When D019 Fe3Ge (space group P63/mmc) is calculated with PBEsol+DMFT, the largest local d moment surviving at long times in the paramagnet is 1.320 Bohr magnetons and the largest equal-time local magnetic moment of any d shell is 2.110 Bohr magnetons. We ran PBEsol+DMFT on the point defect V_Rh^{×} (site 1 of 2) in PtRh3 (space group No. 139) (periodic cell with 32 atoms) and found that its largest local d moment surviving at long times in the paramagnet is 0.314 Bohr magnetons and its largest equal-time local magnetic moment of any d shell is 1.333 Bohr magnetons. We ran PBEsol+DMFT on a sheet of MnS2 (space group R-3m) (2 layers) and found that its largest local d moment surviving at long times in the paramagnet is 2.788 Bohr magnetons and its largest equal-time local magnetic moment of any d shell is 3.087 Bohr magnetons. When beta-bismuth ferrite (space group No. 62) is calculated with PBEsol+DMFT (remark: not the ground state), the largest local d moment surviving at long times in the paramagnet is 4.695 Bohr magnetons and the largest equal-time local magnetic moment of any d shell is 4.723 Bohr magnetons. When Cu substituting for Fe in Ba3CaFe2O9 (space group P-3m1) (1 in 6) is calculated with PBEsol+DMFT, the largest local d moment surviving at long times in the paramagnet is 2.903 Bohr magnetons and the largest equal-time local magnetic moment of any d shell is 3.167 Bohr magnetons. We ran PBEsol+DMFT on the point defect Vac_H^{×} in VTe2H (space group No. 160) (periodic cell with 28 atoms) and found that its largest local d moment surviving at long times in the paramagnet is 0.334 Bohr magnetons and its largest equal-time local magnetic moment of any d shell is 1.858 Bohr magnetons. We ran PBEsol+DMFT on Hf4Co7Si6 (space group Im-3m) and found that its largest local d moment surviving at long times in the paramagnet is 0.130 Bohr magnetons and its largest equal-time local magnetic moment of any d shell is 1.408 Bohr magnetons. When a neutral La-on-Sr antisite in Sr3LaFe4O12 (space group Im-3m) (40-atom cell) is calculated with PBEsol+DMFT, the largest local d moment surviving at long times in the paramagnet is 3.994 Bohr magnetons and the largest equal-time local magnetic moment of any d shell is 4.119 Bohr magnetons. When IrFe2 (space group No. 12) is calculated with PBEsol+DMFT, the largest local d moment surviving at long times in the paramagnet is 2.276 Bohr magnetons and the largest equal-time local magnetic moment of any d shell is 2.617 Bohr magnetons. When a neutral Co-on-Nb antisite (next to 1 Al, 12 Co and 3 Nb) in Nb3Co8Al (space group P3m1) (36-atom cell) is calculated with PBEsol+DMFT, the largest local d moment surviving at long times in the paramagnet is 0.826 Bohr magnetons and the largest equal-time local magnetic moment of any d shell is 1.751 Bohr magnetons. We ran PBEsol+DMFT on Fe4MoTa (space group No. 164) and found that its largest local d moment surviving at long times in the paramagnet is 0.507 Bohr magnetons, its largest equal-time local magnetic moment of any d shell is 1.866 Bohr magnetons and its quasiparticle mass renormalization is 1.555. We ran PBEsol+DMFT on the point defect V_Ba^{×} in MoHfBa2O6 (space group No. 225) (periodic cell with 40 atoms) and found that its largest local d moment surviving at long times in the paramagnet is 1.090 Bohr magnetons and its largest equal-time local magnetic moment of any d shell is 1.833 Bohr magnetons. We ran PBEsol+DMFT on the point defect O_N (next to 6 Ta) in Nb2Ta2CN3 (space group No. 164) (8.33% O-doped) and found that its largest local d moment surviving at long times in the paramagnet is 0.060 Bohr magnetons and its largest equal-time local magnetic moment of any d shell is 1.647 Bohr magnetons. When the CrSnAgSe3(010) surface (space group No. 63) (14.4 Å slab) is calculated with PBEsol+DMFT, the largest local d moment surviving at long times in the paramagnet is 3.339 Bohr magnetons and the largest equal-time local magnetic moment of any d shell is 3.542 Bohr magnetons. When a (111) film of Pd6Zn2B (about 9 Å thick (on the ordered crystal's own axes), with Rh for the outermost Pd) is calculated with PBEsol+DMFT, the largest local d moment surviving at long times in the paramagnet is 0.201 Bohr magnetons, the largest equal-time local magnetic moment of any d shell is 1.200 Bohr magnetons and the quasiparticle mass renormalization is 1.296. We ran PBEsol+DMFT on Co5WTi6 (space group No. 71) and found that its largest local d moment surviving at long times in the paramagnet is 0.375 Bohr magnetons, its largest equal-time local magnetic moment of any d shell is 1.613 Bohr magnetons and its quasiparticle mass renormalization is 1.503. When the point defect Vac_Se^{×} (site 2 of 2) in VMo2Se2Te4 (space group No. 156) (periodic cell with 36 atoms) is calculated with PBEsol+DMFT, the largest local d moment surviving at long times in the paramagnet is 1.220 Bohr magnetons and the largest equal-time local magnetic moment of any d shell is 2.170 Bohr magnetons. When MgMnP (space group P4/nmm) is calculated with PBEsol+DMFT, the largest local d moment surviving at long times in the paramagnet is 2.352 Bohr magnetons and the largest equal-time local magnetic moment of any d shell is 2.826 Bohr magnetons. When a two-dimensional (2D) nanosheet of CrTa2S6 (space group No. 12) (2-layer stack) is calculated with PBEsol+DMFT, the largest local d moment surviving at long times in the paramagnet is 2.725 Bohr magnetons and the largest equal-time local magnetic moment of any d shell is 3.048 Bohr magnetons. When BaNi2Sn2O7 (space group I4/mmm) is calculated with PBEsol+DMFT (remark: not the ground state), the largest local d moment surviving at long times in the paramagnet is 1.889 Bohr magnetons and the largest equal-time local magnetic moment of any d shell is 1.918 Bohr magnetons. We ran PBEsol+DMFT on V3Mn2ReCo3Pt3 (space group P-1) and found that its largest local d moment surviving at long times in the paramagnet is 2.836 Bohr magnetons and its largest equal-time local magnetic moment of any d shell is 3.216 Bohr magnetons. We ran PBEsol+DMFT on a two-dimensional (2D) nanosheet of V3Te2 (space group No. 139) (2-layer stack) and found that its largest local d moment surviving at long times in the paramagnet is 0.249 Bohr magnetons, its largest equal-time local magnetic moment of any d shell is 1.937 Bohr magnetons and its quasiparticle mass renormalization is 1.301. We ran PBEsol+DMFT on Ni2Fe2Mn (space group No. 166) and found that its largest local d moment surviving at long times in the paramagnet is 3.328 Bohr magnetons and its largest equal-time local magnetic moment of any d shell is 3.546 Bohr magnetons. We ran PBEsol+DMFT on Sn2In3NiY3 (space group No. 189) and found that its largest local d moment surviving at long times in the paramagnet is 0.119 Bohr magnetons, its largest equal-time local magnetic moment of any d shell is 0.985 Bohr magnetons and its quasiparticle mass renormalization is 1.120.